We ran RPBE on rescaled r²SCAN geometries on a free-standing 0.85 nm diameter [001] nanowire of Ta2Si (I4/mcm) (18 atoms per repeat, as Ta12Si6) (remark: this method missed its lab check on elements' work functions) and found that its work function Φ is 3.77 eV.

When BH adsorbed on Rh(100) (surface cell area 1.16 nm²) is calculated with rev-vdW-DF2, the eΦ at an adsorbate coverage of 0.9 per nm² is 5.39 eV, the mean net charge per adsorbate from Bader analysis, coverage 0.9 per nm² is 0.11 e, the eΦ at an adsorbate coverage of 2.6 per nm² is 5.41 eV, the mean net charge per adsorbate from Bader analysis, coverage 2.6 per nm² is 0.12 e, the eΦ at an adsorbate coverage of 5.2 per nm² is 5.42 eV and the mean net charge per adsorbate from Bader analysis, coverage 5.2 per nm² is 0.11 e.